ωB97X-D3(BJ) gives the gas-phase abstraction HfF4 + SiCl3 → HfF3 + SiCl3F a Hirshfeld charge of Hf in the first product of 0.85 e, a r_Si–F (new bond in product 2) of 1.58 angstrom, a second-product Mayer bond order for the newly created Si–F bond of 1.18 and a Hirshfeld charge at the Si center of the second product of 0.42 e.